Computed values

Crystal	Symmetry	System	Functional	E_vac − EF [eV]
Zr3ReOsSi2	I41md	(110) surface	r²SCAN	4.39
orthorhombic Sc₃P	Pnma, No. 62	(011) surface	r²SCAN	2.90
V4N	P3121	(01-13) surface	r²SCAN	4.06
InSnTe2	P4/mmm	(110) surface	r²SCAN	4.38
orthorhombic Ga₃Hf₄Lu₂N₃	Cmcm, No. 63	(010) surface	r²SCAN	3.73
tetragonal Ir₆TaEr	P4/mmm, No. 123	(111) surface	r²SCAN	4.36
orthorhombic Zr₃P	Pnma, No. 62	(021) surface	GGA-PBEsol	3.58
cubic In₂Zr₆N	Fm3̄m, No. 225	(111) surface	r²SCAN	4.01
tetragonal PtRhCoFe₆Mn	P4mm, No. 99	(110) surface	r²SCAN	4.73
TmNi2RuBe2	Cmmm	(150) surface, no spin	r²SCAN	3.79
beta-MgPd3	Pm-3m	(110) surface	r²SCAN	4.47
tetragonal InY₂Ge₂	P4/mbm, No. 127	(301) surface	r²SCAN	3.80